Calculated properties

Calculations on an O atom (bonded to 2 Ga and 1 Zn; 2.78 Å from the defect) at interstitial H (charge -1; as H on metal; nearest metals Zn at 1.7 Å, Zn at 1.8 Å, Ga at 3.3 Å, In at 3.5 Å and In at 3.6 Å) in amorphous InGaZnO4 of low density (5.24 g/cm³) with r²SCAN (remark: such values missed their lab check; a learned potential made the glass; usually not the lowest form at this charge; includes a lasting rearrangement of the glass) yield an oxygen-17 quadrupolar coupling C_Q of 5.04 MHz and an EFG asymmetry parameter η of 0.59.
With r²SCAN+rVV10//rev-vdW-DF2, we obtain for c-[C(CH2CH3)(O)CHCCHCHCH]* → CH3CH2C(O)CHCCHCHCH* on Ru(0001) (remark: the same calculation in rev-vdW-DF2 missed its lab check) an intrinsic activation energy of the surface step, from the adsorbed reactant of 0.88 eV.
Calculations on an M-phase (P21/c) HfO2 (001) film with 6 layers of metal ions and vacuum on both sides (top and bottom surfaces each with 1 × (3 O exchanged for 2 N) per 26 Å² cell) with one-shot HSE06 on r²SCAN+rVV10 orbitals and geometries (remark: not checked against measurements; the k-mesh can miss a band edge) yield an electron affinity measured from the bulk E_C to the mean of the two surface vacuum levels of 3.08 eV.
With ωB97M-V//r²SCAN+rVV10, we obtain for SiH3(NEt2) adsorbed on bare Si(100), with buckled dimers (p(2×2)) (coverage 0.85 per nm², reacted: split into SiH3 (on Si) and C4H10N (on Si), 1 Si-N bond opened) (remark: the same calculation in r2SCAN+rVV10 missed its lab check; other products may be lower) an energy change on reactive adsorption of the gas-phase molecule (negative if exothermic) of -2.76 eV.
With r²SCAN, we obtain for an In atom (neighbours O at 2.08, 2.12, 2.18, 2.30, 2.31 and 2.36 Å; nearest metal Ga at 3.01 Å; 2.6 Å from the defect) at interstitial H (charge +1; as a hydroxyl; nearest metals In at 2.6 Å, In at 2.8 Å, Ga at 2.8 Å, In at 2.9 Å and Ga at 3.1 Å) in amorphous In-Ga-Zn oxide (In:Ga:Zn = 2:1:1) (remark: such values missed their lab check, which had only other elements; a learned potential made the glass) a quadrupole coupling constant C_Q of ¹¹⁵In of 164 MHz and an EFG asymmetry parameter η of 0.40.
With r²SCAN+rVV10, we obtain for the reaction O-H* + HfCp2Cl2 → O-Hf(C5H5)2Cl* + HCl (HfCp2Cl2 = dichlorobis(cyclopentadienyl)hafnium) on SiOCH, modeled as methylated amorphous SiO2 with 2.8 Si-CH3 and 1.4 OH per nm² (1.45 nm² supercell) (remark: this method missed its lab check on barriers; one patch of a glass that a learned potential made; the slab may have a lower form) an activation barrier relative to the adsorbed state of 0.64 eV and an apparent barrier (transition state vs. separated reactants) of -0.25 eV.